First-principles data

One Cl2 molecule in densified form of amorphous SiO$_{2}$ (single-cell bottleneck in a ring containing 9 silicon and 9 oxygen atoms, center-to-nearest-atom distance 1.96 Å in the pristine glass, closest approach 2.59 Å between Cl and O) was studied in rev-vdW-DF2 on r²SCAN+rVV10 geometries (remark: not checked against measurements; the glass is a bond-switching model; for the intact gas, which may also react with the glass), where its permeation barrier (highest point on the lowest-barrier path through the glass, relative to the free gas) equals 2.68 eV and its energy barrier for diffusion along the easiest path through the glass (highest point minus lowest-energy site) equals 2.65 eV.